Computed values

With ωB97X-D3(BJ), we obtain for gaseous Ru(allyl)(CO)3⁻ (singlet, anion of: (allyl)tricarbonylruthenium) a stockholder (Hirshfeld) charge on Ru of 0.19 e, a Hirshfeld charge of the allyl group of -0.45 e, an algebraically smallest Hirshfeld charge of an individual carbon monoxide ligand of -0.25 e and a most positive carbonyl ligand charge (Hirshfeld) of -0.24 e.